Relaxed structures from a DFT study of Ru on Au's site at the 1/2⟨110⟩ 60° dislocation in Au (Fm-3m)

They can include metastable forms and reference structures, such as a clean host or a free molecule. Learned potentials proposed many of the starting structures, and made any amorphous part.

The defect in the dipole's cell (Au629Ru), relaxed in PBEsol with the first 426 atoms held:
630
Lattice="43.9403 0 -0.7218 1.2405 28.2963 0.7132 0 0 8.6613" pbc="T T T"
Au 20.598 1.246 -0.286
Au 27.482 3.318 -0.309
Au 32.586 3.256 -0.284
Au 22.343 3.484 -0.265
Au 42.462 10.467 -0.264
Au 44.093 12.923 -0.321
Au 37.706 3.279 -0.156
Au 29.203 5.614 -0.243
Au 34.266 5.583 -0.192
Au 24.117 5.735 -0.234
Au 30.933 7.942 -0.177
Au 25.957 8.037 -0.189
Au 40.888 8.031 -0.162
Au 41.219 1.049 -0.068
Au 39.33 5.637 -0.109
Au 35.922 7.942 -0.146
Au 42.842 3.41 -0.025
Au 19.93 20.302 0.224
Au 3.418 10.666 0.269
Au 1.867 8.208 0.388
Au 1.799 15.387 0.369
Au 20.11 27.293 0.397
Au 0.494 5.775 0.713
Au 44.384 24.811 0.692
Au 2.457 1.239 0.805
Au 4.097 3.591 0.917
Au 23.183 1.144 1.118
Au 7.662 1.351 1.085
Au 30.035 3.273 1.136
Au 18.012 1.334 1.193
Au 12.848 1.4 1.218
Au 35.143 3.259 1.212
Au 24.919 3.391 1.15
Au 19.751 3.582 1.217
Au 31.735 5.588 1.218
Au 26.666 5.664 1.198
Au 21.545 5.822 1.233
Au 5.761 5.899 1.224
Au 43.357 8.107 1.224
Au 40.011 10.398 1.245
Au 41.647 12.837 1.196
Au 43.294 15.285 1.17
Au 38.634 0.983 1.28
Au 9.334 3.659 1.262
Au 14.542 3.7 1.284
Au 36.798 5.597 1.295
Au 16.305 5.97 1.303
Au 33.429 7.931 1.283
Au 28.44 7.978 1.257
Au 38.409 7.977 1.301
Au 23.492 8.119 1.263
Au 18.646 8.322 1.307
Au 25.274 10.454 1.323
Au 43.805 1.14 1.448
Au 40.27 3.332 1.357
Au 41.872 5.698 1.374
Au 11.007 5.981 1.366
Au 9.122 8.33 1.445
Au 13.89 8.419 1.369
Au 20.42 10.669 1.357
Au 15.572 10.831 1.417
Au 22.11 13.006 1.426
Au 10.721 10.801 1.496
Au 12.356 13.234 1.533
Au 17.24 13.196 1.471
Au 18.917 15.545 1.533
Au 4.005 22.616 1.545
Au 2.067 27.171 1.468
Au 5.866 10.718 1.619
Au 7.485 13.149 1.627
Au 9.132 15.587 1.625
Au 14.023 15.634 1.564
Au 20.619 17.889 1.6
Au 10.79 18.008 1.618
Au 15.715 18.008 1.606
Au 7.477 20.34 1.625
Au 12.456 20.394 1.639
Au 9.081 22.722 1.625
Au 5.604 24.982 1.56
Au 7.237 27.334 1.633
Au 4.296 8.295 1.67
Au 4.246 15.476 1.737
Au 5.88 17.917 1.686
Au 2.531 20.204 1.712
Au 17.445 20.357 1.665
Au 14.144 22.739 1.703
Au 19.211 22.674 1.725
Au 10.732 25.063 1.705
Au 0.971 10.565 1.813
Au 2.598 13.026 1.765
Au 0.98 17.745 1.847
Au 20.953 24.951 1.775
Au 15.841 25.058 1.786
Au 22.688 27.201 1.808
Au 12.407 27.382 1.825
Au 17.54 27.356 1.858
Au 43.414 27.073 2.108
Au 1.488 3.501 2.22
Au 3.093 5.848 2.314
Au 5.052 1.319 2.366
Au 20.598 1.246 2.601
Au 10.262 1.38 2.627
Au 27.482 3.318 2.578
Au 32.586 3.256 2.603
Au 22.343 3.484 2.622
Au 6.723 3.623 2.591
Au 29.203 5.614 2.644
Au 42.462 10.467 2.623
Au 44.093 12.923 2.566
Au 44.024 20.101 2.555
Au 15.429 1.388 2.66
Au 37.706 3.279 2.731
Au 11.938 3.695 2.737
Au 17.148 3.66 2.698
Au 34.266 5.583 2.695
Au 24.117 5.735 2.653
Au 18.942 5.908 2.709
Au 30.933 7.942 2.711
Au 35.922 7.942 2.741
Au 25.957 8.037 2.698
Au 40.888 8.031 2.725
Au 21.054 8.219 2.725
Au 41.219 1.049 2.819
Au 39.33 5.637 2.779
Au 8.383 5.939 2.796
Au 13.651 5.997 2.784
Au 11.514 8.386 2.846
Au 16.263 8.397 2.781
Au 22.843 10.556 2.78
Au 17.998 10.77 2.828
Au 42.842 3.41 2.863
Au 13.146 10.839 2.897
Au 19.678 13.114 2.891
Au 14.798 13.238 2.943
Au 1.439 22.538 2.922
Au 3.031 24.902 2.941
Au 6.713 8.3 2.967
Au 8.297 10.752 2.992
Au 9.92 13.196 3.019
Au 11.576 15.624 3.033
Au 16.472 15.608 2.99
Au 18.173 17.963 3.049
Au 6.548 22.679 3.028
Au 4.653 27.264 2.984
Au 5.044 13.1 3.134
Au 6.69 15.538 3.118
Au 8.333 17.971 3.086
Au 13.252 18.023 3.052
Au 4.998 20.283 3.091
Au 19.93 20.302 3.111
Au 9.963 20.378 3.069
Au 14.952 20.387 3.098
Au 11.613 22.74 3.112
Au 8.168 25.039 3.072
Au 3.418 10.666 3.156
Au 3.428 17.845 3.199
Au 16.676 22.719 3.165
Au 18.393 25.019 3.232
Au 13.289 25.069 3.204
Au 9.827 27.364 3.191
Au 1.867 8.208 3.275
Au 1.799 15.387 3.256
Au 20.11 27.293 3.284
Au 14.975 27.384 3.3
Au 0.494 5.775 3.6
Au 44.384 24.811 3.579
Au 2.457 1.239 3.692
Au 4.097 3.591 3.804
Au 23.183 1.144 4.005
Au 7.662 1.351 3.972
Au 30.035 3.273 4.023
Au 24.919 3.391 4.037
Au 18.012 1.334 4.08
Au 12.848 1.4 4.105
Au 35.143 3.259 4.099
Au 19.751 3.582 4.104
Au 9.334 3.659 4.149
Au 31.735 5.588 4.105
Au 26.666 5.664 4.085
Au 21.545 5.822 4.12
Au 5.761 5.899 4.111
Au 28.44 7.978 4.144
Au 43.357 8.107 4.111
Au 40.011 10.398 4.132
Au 41.647 12.837 4.083
Au 43.294 15.285 4.057
Au 38.634 0.983 4.167
Au 40.27 3.332 4.244
Au 14.542 3.7 4.171
Au 36.798 5.597 4.182
Au 16.305 5.97 4.191
Au 33.429 7.931 4.17
Au 38.409 7.977 4.188
Au 23.492 8.119 4.15
Au 18.646 8.322 4.194
Au 25.274 10.454 4.21
Au 20.42 10.669 4.245
Au 43.805 1.14 4.335
Au 41.872 5.698 4.261
Au 11.007 5.981 4.253
Au 9.122 8.33 4.332
Au 13.89 8.419 4.257
Au 15.572 10.831 4.304
Au 22.11 13.006 4.313
Au 10.721 10.801 4.383
Au 12.356 13.234 4.42
Au 17.24 13.196 4.358
Au 18.917 15.545 4.42
Au 4.005 22.616 4.433
Au 5.604 24.982 4.447
Au 2.067 27.171 4.355
Au 5.866 10.718 4.506
Au 7.485 13.149 4.514
Au 9.132 15.587 4.512
Au 14.023 15.634 4.451
Au 20.619 17.889 4.487
Au 10.79 18.008 4.505
Au 15.715 18.008 4.493
Au 7.477 20.34 4.512
Au 12.456 20.394 4.526
Au 9.081 22.722 4.512
Au 7.237 27.334 4.52
Au 4.296 8.295 4.557
Au 4.246 15.476 4.624
Au 5.88 17.917 4.573
Au 2.531 20.204 4.599
Au 17.445 20.357 4.552
Au 14.144 22.739 4.59
Au 19.211 22.674 4.612
Au 10.732 25.063 4.592
Au 0.971 10.565 4.7
Au 2.598 13.026 4.652
Au 0.98 17.745 4.734
Au 20.953 24.951 4.662
Au 15.841 25.058 4.673
Au 22.688 27.201 4.695
Au 12.407 27.382 4.712
Au 17.54 27.356 4.746
Au 43.414 27.073 4.996
Au 1.488 3.501 5.107
Au 3.093 5.848 5.201
Au 5.052 1.319 5.253
Au 44.024 20.101 5.442
Au 20.598 1.246 5.488
Au 10.262 1.38 5.514
Au 15.429 1.388 5.547
Au 27.482 3.318 5.465
Au 32.586 3.256 5.49
Au 22.343 3.484 5.51
Au 6.723 3.623 5.478
Au 29.203 5.614 5.531
Au 24.117 5.735 5.54
Au 42.462 10.467 5.51
Au 44.093 12.923 5.453
Au 37.706 3.279 5.618
Au 11.938 3.695 5.624
Au 17.148 3.66 5.586
Au 34.266 5.583 5.582
Au 18.942 5.908 5.596
Au 30.933 7.942 5.598
Au 35.922 7.942 5.628
Au 25.957 8.037 5.586
Au 40.888 8.031 5.612
Au 21.054 8.219 5.612
Au 41.219 1.049 5.706
Au 39.33 5.637 5.666
Au 8.383 5.94 5.683
Au 13.651 5.997 5.671
Au 11.514 8.386 5.733
Au 16.263 8.397 5.668
Au 22.843 10.556 5.667
Au 17.998 10.77 5.715
Au 42.842 3.41 5.75
Au 13.145 10.839 5.784
Au 19.678 13.114 5.778
Au 14.798 13.238 5.83
Au 1.439 22.538 5.809
Au 3.031 24.902 5.828
Au 6.713 8.3 5.855
Au 8.297 10.752 5.879
Au 9.92 13.196 5.906
Au 11.576 15.624 5.92
Au 16.472 15.608 5.877
Au 13.252 18.023 5.939
Au 18.173 17.963 5.936
Au 6.548 22.679 5.916
Au 4.653 27.264 5.871
Au 3.418 10.666 6.043
Au 5.044 13.1 6.021
Au 6.69 15.538 6.005
Au 8.333 17.971 5.973
Au 4.998 20.283 5.978
Au 19.93 20.302 5.998
Au 9.963 20.378 5.956
Au 14.952 20.387 5.985
Au 11.613 22.74 5.999
Au 8.168 25.039 5.959
Au 1.799 15.387 6.143
Au 3.428 17.845 6.086
Au 16.676 22.719 6.052
Au 18.393 25.019 6.119
Au 13.289 25.069 6.091
Au 9.827 27.364 6.078
Au 1.867 8.208 6.162
Au 20.11 27.293 6.171
Au 14.975 27.384 6.187
Au 0.494 5.775 6.487
Au 44.384 24.811 6.466
Au 2.457 1.239 6.579
Au 4.097 3.591 6.692
Au 23.183 1.144 6.893
Au 7.662 1.351 6.859
Au 30.035 3.273 6.91
Au 24.919 3.391 6.925
Au 43.294 15.285 6.944
Au 18.012 1.334 6.968
Au 12.848 1.4 6.992
Au 35.143 3.259 6.987
Au 19.751 3.582 6.991
Au 9.334 3.659 7.037
Au 31.735 5.588 6.992
Au 26.666 5.664 6.973
Au 21.545 5.822 7.007
Au 5.761 5.899 6.998
Au 28.44 7.978 7.031
Au 23.492 8.119 7.038
Au 43.357 8.107 6.999
Au 40.011 10.398 7.019
Au 41.647 12.837 6.971
Au 38.634 0.983 7.053
Au 40.27 3.332 7.131
Au 14.542 3.7 7.058
Au 36.798 5.597 7.069
Au 41.872 5.698 7.149
Au 11.007 5.981 7.14
Au 16.305 5.97 7.078
Au 33.429 7.931 7.057
Au 38.409 7.977 7.075
Au 18.646 8.322 7.081
Au 13.89 8.419 7.144
Au 25.274 10.454 7.098
Au 20.42 10.669 7.131
Au 43.805 1.14 7.223
Au 9.122 8.33 7.219
Au 15.572 10.831 7.191
Au 22.11 13.006 7.2
Au 17.24 13.196 7.245
Au 2.067 27.171 7.242
Au 10.721 10.801 7.27
Au 12.356 13.234 7.307
Au 18.917 15.545 7.307
Au 14.023 15.634 7.338
Au 4.005 22.616 7.32
Au 5.604 24.982 7.334
Au 4.296 8.295 7.444
Au 5.866 10.718 7.393
Au 7.485 13.149 7.402
Au 9.132 15.587 7.399
Au 20.619 17.889 7.374
Au 10.79 18.008 7.392
Au 15.715 18.008 7.38
Au 7.477 20.34 7.399
Au 12.456 20.394 7.413
Au 17.445 20.357 7.439
Au 9.081 22.722 7.399
Au 7.237 27.334 7.407
Au 2.598 13.026 7.539
Au 4.246 15.476 7.511
Au 5.88 17.917 7.461
Au 2.531 20.204 7.486
Au 14.144 22.739 7.477
Au 19.211 22.674 7.499
Au 20.953 24.951 7.549
Au 10.732 25.063 7.479
Au 0.971 10.565 7.586
Au 0.98 17.745 7.621
Au 15.841 25.058 7.56
Au 22.688 27.201 7.582
Au 12.407 27.382 7.599
Au 17.54 27.356 7.633
Au 43.414 27.073 7.883
Au 1.488 3.502 7.994
Au 5.052 1.319 8.14
Au 3.093 5.848 8.088
Au 44.024 20.101 8.33
Au 10.262 1.38 8.401
Au 15.429 1.388 8.434
Au 6.723 3.623 8.365
Au 11.938 3.695 8.511
Au 17.148 3.66 8.472
Au 18.942 5.908 8.483
Au 21.054 8.219 8.499
Au 8.383 5.939 8.569
Au 13.651 5.997 8.558
Au 11.514 8.386 8.62
Au 16.263 8.397 8.555
Au 22.843 10.556 8.554
Au 17.998 10.77 8.602
Au 6.713 8.3 8.741
Au 13.146 10.839 8.671
Au 19.678 13.114 8.665
Au 14.798 13.238 8.717
Au 1.439 22.538 8.695
Au 3.031 24.902 8.715
Au 8.297 10.752 8.766
Au 9.92 13.196 8.793
Au 11.576 15.624 8.807
Au 16.472 15.608 8.764
Au 13.252 18.023 8.826
Au 18.173 17.963 8.823
Au 9.963 20.378 8.843
Au 6.548 22.679 8.802
Au 8.168 25.039 8.846
Au 4.653 27.264 8.757
Au 5.044 13.1 8.908
Au 6.69 15.538 8.892
Au 8.333 17.971 8.86
Au 4.998 20.283 8.865
Au 14.952 20.387 8.872
Au 11.613 22.74 8.886
Au 16.676 22.719 8.939
Au 3.428 17.845 8.973
Au 18.393 25.019 9.006
Au 13.289 25.069 8.977
Au 9.827 27.364 8.965
Au 14.975 27.384 9.074
Au 30.898 0.941 -0.379
Au 25.765 1.047 -0.36
Au 36.043 0.955 -0.277
Au 37.557 10.347 -0.157
Au 39.202 12.779 -0.185
Au 40.848 15.216 -0.199
Au 42.471 17.648 -0.218
Au 32.637 10.308 -0.126
Au 27.719 10.378 -0.126
Au 29.422 12.735 -0.066
Au 34.314 12.703 -0.102
Au 35.973 15.123 -0.084
Au 37.6 17.568 -0.056
Au 24.542 12.895 -0.036
Au 31.097 15.11 -0.014
Au 26.22 15.235 0.034
Au 32.752 17.513 0.021
Au 39.17 20.023 -0.026
Au 21.355 15.453 0.074
Au 27.905 17.58 0.098
Au 23.054 17.792 0.144
Au 29.67 19.946 0.119
Au 34.357 19.94 0.06
Au 32.191 22.262 0.103
Au 37.487 22.381 0.13
Au 24.854 20.128 0.199
Au 26.922 22.435 0.212
Au 33.913 24.61 0.187
Au 28.723 24.673 0.22
Au 21.758 22.605 0.271
Au 39.144 24.697 0.321
Au 23.527 24.86 0.302
Au 30.448 26.931 0.262
Au 35.601 26.936 0.292
Au 25.274 27.099 0.324
Au 40.816 26.999 0.544
Au 42.772 22.468 0.582
Au 33.464 0.939 1.093
Au 28.336 0.975 1.063
Au 30.175 10.327 1.317
Au 35.098 10.316 1.309
Au 36.758 12.733 1.306
Au 38.408 15.168 1.307
Au 40.026 17.602 1.319
Au 41.592 20.024 1.274
Au 31.868 12.702 1.363
Au 26.978 12.799 1.392
Au 33.533 15.107 1.396
Au 35.17 17.528 1.434
Au 28.654 15.144 1.456
Au 23.787 15.343 1.499
Au 30.319 17.496 1.518
Au 32.018 19.884 1.525
Au 36.755 19.991 1.488
Au 25.48 17.681 1.567
Au 27.276 20.025 1.61
Au 34.85 22.335 1.56
Au 29.544 22.357 1.62
Au 31.334 24.6 1.63
Au 22.402 20.224 1.658
Au 40.105 22.419 1.684
Au 24.325 22.521 1.691
Au 36.526 24.656 1.657
Au 26.118 24.763 1.707
Au 33.019 26.917 1.702
Au 27.863 27.002 1.728
Au 38.201 26.966 1.828
Au 41.77 24.726 1.988
Au 30.898 0.94 2.508
Au 25.766 1.048 2.527
Au 36.042 0.954 2.611
Au 37.556 10.348 2.731
Au 39.202 12.778 2.702
Au 40.848 15.215 2.687
Au 42.472 17.648 2.669
Au 32.637 10.306 2.76
Au 27.719 10.376 2.761
Au 29.421 12.728 2.823
Au 34.313 12.707 2.785
Au 35.968 15.129 2.8
Au 37.592 17.571 2.828
Au 24.542 12.895 2.851
Au 31.097 15.093 2.876
Au 26.218 15.233 2.923
Au 32.746 17.492 2.924
Au 39.173 20.023 2.861
Au 21.355 15.453 2.962
Au 27.897 17.577 2.986
Au 23.056 17.793 3.032
Au 29.662 19.932 3.024
Au 34.368 19.935 2.973
Au 32.209 22.302 3.021
Au 37.48 22.378 3.016
Au 24.849 20.128 3.083
Au 26.918 22.432 3.099
Au 33.921 24.616 3.071
Au 28.726 24.675 3.108
Au 30.448 26.934 3.148
Au 21.756 22.605 3.158
Au 39.141 24.695 3.208
Au 23.527 24.861 3.19
Au 35.601 26.935 3.179
Au 25.274 27.1 3.211
Au 40.815 26.998 3.431
Au 42.773 22.468 3.468
Au 33.464 0.939 3.981
Au 28.336 0.974 3.953
Au 30.175 10.326 4.205
Au 35.099 10.314 4.196
Au 36.758 12.736 4.192
Au 38.407 15.169 4.191
Au 40.024 17.602 4.203
Au 41.592 20.024 4.164
Au 31.869 12.698 4.252
Au 26.979 12.799 4.28
Au 28.654 15.145 4.345
Au 33.532 15.108 4.293
Au 35.169 17.526 4.327
Au 23.788 15.343 4.387
Au 30.32 17.496 4.396
Au 36.753 19.991 4.381
Au 34.85 22.336 4.45
Au 25.481 17.682 4.456
Au 32.011 19.894 4.473
Au 27.273 20.026 4.5
Au 22.402 20.224 4.548
Au 29.538 22.36 4.496
Au 31.334 24.601 4.524
Au 36.526 24.656 4.546
Au 40.107 22.419 4.571
Au 24.324 22.521 4.577
Au 26.119 24.763 4.593
Au 33.019 26.917 4.59
Au 27.863 27.003 4.615
Au 38.202 26.965 4.715
Au 41.77 24.726 4.874
Au 30.898 0.94 5.394
Au 25.765 1.048 5.413
Au 36.044 0.955 5.498
Au 32.637 10.306 5.648
Au 37.556 10.349 5.617
Au 27.719 10.377 5.649
Au 39.202 12.779 5.589
Au 40.847 15.216 5.574
Au 42.471 17.648 5.556
Au 29.421 12.733 5.712
Au 34.314 12.704 5.67
Au 24.542 12.895 5.739
Au 35.973 15.124 5.686
Au 37.599 17.569 5.712
Au 39.168 20.023 5.747
Au 31.096 15.104 5.765
Au 26.221 15.236 5.811
Au 21.355 15.453 5.849
Au 32.749 17.514 5.828
Au 27.906 17.584 5.874
Au 23.055 17.792 5.919
Au 34.356 19.946 5.886
Au 29.667 19.955 5.928
Au 32.181 22.267 5.936
Au 37.486 22.38 5.901
Au 24.854 20.129 5.97
Au 26.922 22.435 5.988
Au 21.758 22.605 6.045
Au 33.914 24.611 5.955
Au 28.722 24.675 5.997
Au 30.448 26.931 6.035
Au 39.143 24.695 6.095
Au 23.528 24.86 6.076
Au 35.602 26.937 6.065
Au 25.274 27.099 6.098
Au 40.816 26.998 6.318
Au 42.774 22.468 6.356
Au 28.337 0.973 6.839
Au 33.464 0.939 6.868
Au 41.59 20.024 7.049
Au 30.175 10.328 7.092
Au 35.099 10.315 7.083
Au 31.868 12.702 7.139
Au 36.759 12.733 7.08
Au 38.408 15.169 7.08
Au 40.026 17.602 7.091
Au 26.981 12.806 7.167
Au 33.536 15.099 7.173
Au 28.665 15.169 7.231
Au 35.189 17.511 7.208
Au 23.788 15.343 7.274
Au 30.342 17.547 7.287
Au 25.48 17.681 7.342
Ru 32.009 19.862 7.328
Au 36.759 19.989 7.266
Au 34.871 22.348 7.336
Au 27.268 20.026 7.388
Au 22.405 20.224 7.434
Au 29.565 22.366 7.389
Au 31.339 24.609 7.41
Au 36.526 24.659 7.433
Au 40.107 22.419 7.458
Au 24.326 22.521 7.465
Au 26.118 24.763 7.481
Au 33.023 26.918 7.477
Au 27.862 27.005 7.502
Au 38.201 26.965 7.602
Au 41.771 24.727 7.761
